Calculated properties

| Compound | Symmetry | System | Method | Density of states within about 0.4 eV of the Fermi level [states/eV per atom] |
|---|---|---|---|---|
| RhIr3CaSr | R3m, no. 160 | - | LDA | 1.057 |
| Sn3TaS8 | P2/m, no. 10 | P atom occupying a S lattice site (PS) (site 1 of 4), 1 out of 16 | r²SCAN | 0.309 |
| ordered Hf0.5Zr0.5Zn2 | F-43m, no. 216 | Al atom occupying a Zn lattice site (AlZn), 1 out of 16 | HSE06 | 0.810 |
| r-Al2Ti | - | Mg atom occupying a Ti lattice site (MgTi), 12.5% Mg-doped | HISS | 0.298 |